Q: What does mBJ give for stannite Cu₂CdSiTe₄ (space group I4̄2m, no. 121) ((110) plane strained biaxially by +2.4%)?
A: The electron effective mass is 0.26 m_e.

Q: What does rVV10 give for monoclinic ordered RhI₂.₅Br₀.₅ (space group Cm, no. 8)?
A: The electron effective mass is 0.80 m_e.

Q: What does SG4 give for tetragonal Pb₂CuInO₃S (space group P4/nmm, no. 129)?
A: The electron effective mass is 0.36 m_e.

Task: estimate the PBEsol+D3(BJ) result for zinc blende MgSe (sheared by +3.38% between the [001] and [110] axes).
Answer: electron effective mass 0.19 m_e

Task: estimate the r2SCAN result for orthorhombic BaTiO₃ (sheared by +4.5% between the [010] and [100] axes).
Answer: electron effective mass 0.85 m_e
In experiments on unstrained BaTiO3 (P4mm), the electron mass is 6.5 m_e.

Task: estimate the GFN1-xTB (tight binding) result for hexagonal W₂MoSe₆ (space group P6̄m2, no. 187) (external pressure of 1.5 GPa).
Answer: electron effective mass 0.78 m_e

Q: What does MS2 give for trigonal ScCsSe₂O₈ (space group P3̄m1, no. 164) (cell parameters taken from ScTlSe₂O₈)?
A: The electron effective mass is 0.62 m_e.

Task: estimate the rev-vdW-DF2 result for monoclinic SO₃ (space group P2₁/c, no. 14) (sheared by +6.75% between the [001] and [010] axes).
Answer: electron effective mass 0.82 m_e

Task: estimate the PBEsol result for monoclinic Ba₂Pd₂TeSeO₁₂ (space group C2, no. 5) (cell parameters taken from Ca₂Pd₂TeSeO₁₂).
Answer: electron effective mass 1.44 m_e

Q: What does r2SCAN+D3(BJ) give for C23H12F3NO6Se4 (space group P-1) (remark: doubtful)?
A: The electron effective mass is 6.07 m_e.

Task: estimate the LDA+U result for trigonal Sr₂NiPtO₆ (space group P3̄m1, no. 164).
Answer: electron effective mass 1.19 m_e

Q: What does r2SCAN give for tetragonal La₄Cu₄O₄SSe₃ (space group P4mm, no. 99)?
A: The electron effective mass is 0.57 m_e.

Task: estimate the LAK result for orthorhombic Li₅NI₂ (space group Immm, no. 71) (cell parameters taken from Li₅NBr₂).
Answer: electron effective mass 0.41 m_e

Task: estimate the r2SCAN+D4 result for monoclinic C₅H₅ClIN (space group P2₁/m, no. 11) (uniaxial strain ε = -1.5% along [001]) (remark: doubtful).
Answer: electron effective mass 2.84 m_e

Q: What does r2SCAN+D3(BJ) give for tetragonal C₈H₃₂N₄O₁₆P₄ (space group I4̄, no. 82) (external pressure of 2 GPa)?
A: The electron effective mass is 1.11 m_e.

Q: What does LAK give for orthorhombic CaHF (space group Pmmn, no. 59)?
A: The electron effective mass is 0.68 m_e.

Task: estimate the r2SCAN result for monoclinic Cd₃Zn₂Te₄Se (space group Cm, no. 8) (external pressure of 1.5 GPa).
Answer: electron effective mass 0.10 m_e

Task: estimate the PBEsol result for AgCd2GaS4 (space group Pmn21).
Answer: electron effective mass 0.13 m_e

Task: estimate the SG4 result for rhombohedral Pb₂Zn₂SSe₃ (space group R3m, no. 160).
Answer: electron effective mass 0.59 m_e

Task: estimate the PBEsol result for trigonal ordered Si₀.₅Ge₀.₅C (space group P3m1, no. 156).
Answer: electron effective mass 0.38 m_e

Q: What does rev-vdW-DF2 give for gamma-GaSe (space group R3m, no. 160)?
A: The electron effective mass is 0.10 m_e.
Measurements on GaSe (phase not stated) find an electron mass of 0.17 m_e (in the basal plane, direct-gap conduction band minimum).

Q: What does optB86b-vdW give for triclinic C₁₇H₁₀N₅O₈Te₄ (space group P1̄, no. 2) (remark: doubtful)?
A: The electron effective mass is 2.60 m_e.

Q: What does r2SCAN give for monoclinic Be₂Si₂P₃As (space group C2, no. 5)?
A: The electron effective mass is 0.34 m_e.

Q: What does HSE06 give for monoclinic GaAl₃P₃As (space group Pm, no. 6)?
A: The electron effective mass is 0.33 m_e.

Q: What does r2SCAN+D3(BJ) give for trigonal LaSiTe₃ (space group P3̄1m, no. 162)?
A: The electron effective mass is 0.50 m_e.

Q: What does SCAN+rVV10 give for Pb3Cl4Br2 (space group P-3m1)?
A: The electron effective mass is 0.44 m_e.

Task: estimate the r2SCAN result for tetragonal Mg₂SnGeP₄ (space group I4̄, no. 82) (remark: doubtful).
Answer: electron effective mass 0.45 m_e

Task: estimate the PBEsol result for tetragonal Rb₂SnH₅F (space group I4mm, no. 107).
Answer: electron effective mass 0.51 m_e

Q: What does PBEsol give for orthorhombic GeSe₂ (space group Fdd2, no. 43) (sheared by +5.4% between the [100] and [010] axes)?
A: The electron effective mass is 1.05 m_e.

Task: estimate the HSE06 result for tetragonal CdTe (space group P4₂/mnm, no. 136) (sheared by +3.38% between the [001] and [110] axes).
Answer: electron effective mass 0.11 m_e
In experiments on unstrained CdTe (F-43m), the electron mass is 0.096 m_e (298 K, density-of-states).

Q: What does rVV10 give for n-butane (C₄H₁₀) (remark: doubtful)?
A: The electron effective mass is 1.87 m_e.

Task: estimate the r2SCAN result for tetragonal ordered MgSe₀.₅S₀.₅ (space group P4̄m2, no. 115) (uniaxial strain ε = -2% along [100]).
Answer: electron effective mass 0.27 m_e